Simulation summary

Q: What does r²SCAN give for Mn2CoPt9 (P4/mmm)?
A: The magnetization is 0.83 T and the P(EF) is 21 %.

Task: estimate the r²SCAN result for LaAl4Cm3O12 (R32, no. 155).
Answer: me* 24.00 m_0

Q: What does r²SCAN give for Sc2NbRh5B2 (P4/mbm, no. 127)?
A: The (ρλ)_max (worst transport axis) is 49.7 ×10⁻¹⁶ Ω m².

Task: estimate the r²SCAN result for Y8CoAu2 (C2/m, no. 12).
Answer: largest sphere-integrated spin magnetic moment 1.55 μB

Task: estimate the r²SCAN result for Ba2Al3Ge (Pmm2, no. 25).
Answer: ε′(633 nm) 5.4 and imaginary part of the relative permittivity at 633 nm 14

Q: What does r2SCAN + spin-orbit coupling give for CdGaBO4 (I-4)?
A: The spin splitting ΔEVB is 0.00 meV and the conduction-electron spin splitting is 0.00 meV.

Task: estimate the r²SCAN result for SrCa3Zn4 (P4/mmm, no. 123).
Answer: G 21.7 GPa, Young's modulus 53.6 GPa, Poisson ratio 0.24, mass density 3.80 g/cm³, K 33.9 GPa and AU 0.49

Q: What does HSE give for K2ThI2Br4 (I4/mmm, no. 139)?
A: The theoretical band gap is 4.61 eV.

Task: estimate the r²SCAN result for the 193Ir Mössbauer spectrum of Ba8IrAu2Zn (P2/m, no. 10).
Answer: δIS (Ir, rel. to Ir metal) 3.16 mm/s

Task: estimate the r²SCAN result for MgAgAuAl (F-43m, no. 216).
Answer: Ag 4d orbital occupancy per atom 9.8, centre of gravity of the occupied Ag 4d states with respect to the Fermi energy -5.91 eV, Au 5d orbital occupancy per atom 9.7, centre of gravity of the occupied Au 5d states with respect to the Fermi energy -5.64 eV, Al 3p orbital occupancy per atom 3.0 and centre of gravity of the occupied Al 3p states with respect to the Fermi energy -3.72 eV

Q: What does r²SCAN give for CaCl2-type platinum dioxide?
A: The n-type DOS effective mass is 6.9 m_0, the effective conduction band density of states (300 K) is 4.5e+20 cm⁻³, the energy difference between the first and second conduction bands is 0.00 eV, the hole eff. mass is 1.2 m_0, the mh* (DOS) is 4.1 m_0 and the Nv at 300 K is 2.1e+20 cm⁻³.

Q: What does r²SCAN give for anatase-type SnO2 (I41/amd)?
A: The first-neighbor distance r(Sn–O) is 2.05 angstrom.